| crystal | symmetry | functional | remark | E_form [eV atom⁻¹] |
|---|---|---|---|---|
| Rh4CuZnGa2 | I4mm, #107 | vdW-DF-cx | doubtful: it includes the strain energy of another functional's geometry | -0.48 |